Calculated properties

We ran DFT (PBEsol) on L12 Co3Ti (+1.5% axial strain in the [111] direction) (remark: doubtful) and found that its density of states within about 0.2 eV of the Fermi level is 1.278 states/eV per atom and its spin polarisation near the Fermi level is -50.01 %.

We ran vdW-DF-C09 on caesium hexafluoroiridate(IV) (Fm-3m) (+2% biaxial strain parallel to (111)) and found that its density of states within about 0.2 eV of the Fermi level is 0.914 states/eV per atom, its spin polarisation near the Fermi level is -97.74 % and its largest spin moment on one atom is 0.668 μB.

When Al3AgMn2 (P4/mmm) (-3% axial strain in the [001] direction) is calculated with DFT (PBEsol), the density of states within about 0.2 eV of the Fermi level is 0.569 states/eV per atom, the spin polarisation near the Fermi level is -36.92 %, the largest spin moment on one atom is 1.972 μB, the magnetocrystalline anisotropy (positive for an easy axis) is 0.088 meV/atom, the magnetocrystalline anisotropy per volume (positive for an easy axis) is 1.034 MJ/m³ and the orbital moment of the most magnetic element is 0.031 μB.

We ran DFT (PBEsol) on La4NiPt3Sn2 (Cm) (+1% biaxial strain in the (010) plane) and found that its density of states within about 0.2 eV of the Fermi level is 0.670 states/eV per atom, its energy relative to the unstrained cell is 1.503 meV/atom and its mean in-plane stress, positive in tension is 1.027 GPa.